Computed values

bismuth telluride (Bi2Te3) (R-3m), nanosheet, N = 2 layers / PBE+D3(BJ) / EA: 4.41 eV [measured: Bi2Te3 (R-3m): electron affinity = 5.2 eV]